We ran optPBE-vdW on monoclinic AlInS$_{3}$ in C2/m and found that its effective mass of electrons is 0.27 m_0.